Simulation summary

SG4 predicts that an isolated sheet of S4SnTe in C2/m, #12 (5-layer) (remark: doubtful: the cell may not be fully relaxed) has an E_vac − E_VBM of 5.69 eV.